We ran DFT-PBEsol on ZnCdEuP₂ (space group #156) (under biaxial strain of +1.5% in the (112̄0) plane) and found that its volume per atom is 20.9 Å^3/atom.
When FeNi (space group #187) (strained +1.5% in shear between [11̄00] and [0001]) is calculated with DFT-PBE, the density of electronic states g(E) within roughly 0.2 eV on either side of the Fermi level is 0.888 states/eV per atom, the average Fermi velocity is 3.259 10⁵ m/s, the spin polarisation near the Fermi level is -45.47 % and the largest local spin magnetic moment μ_spin is 2.438 μ_B. Experimentally, unstrained Fe0.5Ni0.5 (alloy, Fm-3m) has an ordered moment of 2.54 μB (single crystal, for Fe, 300 K, disordered, neutron scattering).
When In₃NP₂ (space group #6) (under biaxial strain of -1.6% in the (001) plane) is calculated with PET-OMat-S (machine-learned potential), the volume per atom is 22.0 Å^3/atom.
When AlYN₂ (space group #166) is calculated with DFT-PBEsol, the electron effective mass m* is 0.31 m_0.